First-principles data

1. monoclinic Ag2Al2SeS3 in C2, no. 5: r²SCAN mean atomic volume 22.0 A^3/atom